AgCuInGaTe4 in I-4 | HISS+SOC | volume 30.3 Å³/atom